At the rev-vdW-DF2//r²SCAN+rVV10 level, the reaction MoO2Cl2 → MoO2Cl* + Cl* at a full inhibitor layer of trimethoxy(propyl)silane (bound by Si(nPr)(OMe)3 + H* → SiC5H13O2* + CH4O; 2.5 per nm²) on amorphous HfO2 with 6.7 OH/nm² (slab cell with a surface area of 1.19 nm²) (remark: not checked against measurements; from a constrained structure, not a true saddle; one patch of a glass that a learned potential made; the top may be a constrained point on the way into the layer) shows a transition-state energy (relative to the separated reactants) of 0.08 eV and a shift of the transition-state energy by the inhibitor (inhibited less uninhibited surface, each at its best site) of 1.43 eV.